r2SCAN+D3(BJ) gives neutral V_Br in rocksalt LiBr (54-atom cell, Br-rich) (remark: doubtful: it includes the strain energy of another functional's geometry) an E_form of 4.88 eV.
r²SCAN gives Ca2MgCdN2I2 in Cmm2, orthorhombic a computed largest spacing between adjacent energy levels near the Fermi level of 0.970 eV and a computed E_LUMO − E_HOMO of 0.970 eV.
DFT-LDA gives a freestanding sheet of ZrSeTe in P3m1, trigonal (1 layer) a work function of 5.15 eV.
GGA-PBEsol gives KNaI2 in R-3m, rhombohedral a hole eff. mass (directional harmonic avg.) of 0.893 m₀, a Hill shear modulus of 7.38 GPa, a Young's modulus (Voigt–Reuss–Hill average) of 18.96 GPa, a single-crystal elastic constant C11 of 23.01 GPa and a single-crystal elastic constant C12 of 8.77 GPa.